DFT results

clean Cu(111), Cl atom (bonded to W, and to Cu of the surface; one of 2 alike) of intact adsorbed WCl5, surface coverage 1.14 nm⁻²; RPBE ΔSCF on r²SCAN+rVV10 geometries (remark: its lab check passed, but had no case like this; may be in another magnetic state); Cl 2p3/2 binding energy (referenced to the Fermi level, calibrated to one measured line): 198.18 eV
α-cristobalite SiO₂(101) surface with 4.9 NH₂ groups per nm², Cl atom (in Cl5Si2; bonded to Si; one of 5 alike) of the adsorbed product of the step N-H* + Si2Cl6 → N-Si(SiCl3)Cl2* + HCl (SiCl3 = trichlorosilyl), surface coverage 0.61 nm⁻²; HSE06 ΔSCF on r²SCAN+rVV10 geometries (remark: its lab check passed, but had no case like this; one of several forms of this termination; the surface is metastable, as it has a lower form; the product may have lower forms); Cl 2p3/2 core ionization energy (relative to the vacuum level of the surface with no adsorbate, calibrated using one experimental peak): 204.92 eV
clean Rh(111), Cl atom (in Cl4Ta; bonded to Ta) of the adsorbed product of the step TaCl5 → TaCl4* + Cl*, surface coverage 1.01 nm⁻²; RPBE ΔSCF on r²SCAN+rVV10 geometries (remark: its lab check passed, but had no case like this; the product may have lower forms); Cl 2p3/2 binding energy (referenced to the Fermi level, calibrated to one measured line): 198.41 eV
hydroxylated monoclinic HfO2(-111), with 2.3 terminal OH and 2.3 bridging OH per nm², Cl atom (in Cl4W; bonded to W, and to Hf of the surface; Cl-W 2.64 Å, Cl-surface Hf 2.59 Å) of the adsorbed product of the step O-H* + WCl5 → O-WCl4* + HCl, coverage 0.76 per nm²; r²SCAN ΔSCF on r²SCAN+rVV10 geometries (remark: its lab check passed, but had no case like this; the product may have lower forms); Cl 2p3/2 core ionization energy (relative to the vacuum level of the surface with no adsorbate, calibrated using one experimental peak): 203.64 eV